A Zn atom (bonded to 4 O; 3.74 Å from the defect) at an O vacancy holding one H (charge +1; as H on metal; the missing O was bonded to 1 Ga and 2 Zn; nearest metals Zn at 1.6 Å, Zn at 1.9 Å, Ga at 2.8 Å, Ga at 3.2 Å and Ga at 3.4 Å) in amorphous gallium-zinc oxide (1:1 Ga:Zn) was studied in DFT-r2SCAN (remark: such values missed their lab check; a learned potential made the glass; includes a lasting rearrangement of the glass; the sign means little, as η is near 1), where its ⁶⁷Zn C_Q equals -11.0 MHz and its EFG tensor asymmetry equals 0.91.

Within DFT-r2SCAN, a Zn atom (bonded to 4 O; 3.37 Å from the defect) at an O vacancy (charge 0; the missing O was bonded to 1 In and 3 Zn; nearest metals Zn at 1.7 Å, Zn at 1.9 Å, Zn at 2.0 Å, In at 2.6 Å and Zn at 3.1 Å) in amorphous indium-zinc oxide (1:5 In:Zn) (remark: such values missed their lab check; a learned potential made the glass; it may ionize in a larger cell) is found to have a ⁶⁷Zn C_Q of -7.6 MHz and an EFG tensor asymmetry of 0.74.